a 6-atom Re cluster on bare rutile TiO2(110), lowest form found, unreacted with the surface | PBEsol (remark: the same calculation in r2SCAN+rVV10 missed its lab check; a cluster reacted with the surface in this method; depends on the slab's thickness) | energy per atom relative to the bulk metal: 2.59 eV | binding energy per atom against free atoms (positive if bound): 6.20 eV | energy to split into adsorbed clusters of 3 and 3 atoms: 4.02 eV
ceria (CeO$_{2}$) [No. 225], Va$_{O}$, net spin moment: 0 μB for charge +2, 1 μB for charge +1 | r2SCAN (remark: depends on the cell's size; such values missed their lab check) | relaxation energy (charge +2, from the geometry of charge +1): 0.20 eV | Huang Rhys factor (charge +2, from the geometry of charge +1): 3.0 | effective phonon energy (charge +2, along the +2/+1 configuration coordinate): 54 meV | relaxation energy (charge +1, from the geometry of charge +2): 0.20 eV | Huang Rhys factor (charge +1, from the geometry of charge +2): 2.9 | effective phonon energy (charge +1, along the +2/+1 configuration coordinate): 47 meV